(001) Ta2Ga3As surface (Amm2, No. 38) by DFT-r2SCAN → surface energy σ 1.18 J/m^2
(10-12) AlNb4N5 surface (P6_3/mmc, No. 194) by DFT-r2SCAN → vacuum work function 5.01 eV